Crystal  Space group  Case  Method  Result
ZnO  F-43m  +3.38% shear strain between [001] and [110]  DFT (r2SCAN)  average distance from each atom to its closest neighbor 1.976 Å; shortest Zn–neighbor distance in the first coordination shell 1.976 Å; largest Zn–ligand distance in the first coordination shell 1.978 Å
Nb9Fe2Ru  C2/m  under biaxial strain of +2% in the (001) plane, other dimensions fixed  DFT (r2SCAN)  average distance from each atom to its closest neighbor 2.764 Å; shortest Ru–neighbor distance in the first coordination shell 2.803 Å; largest Ru–ligand distance in the first coordination shell 2.820 Å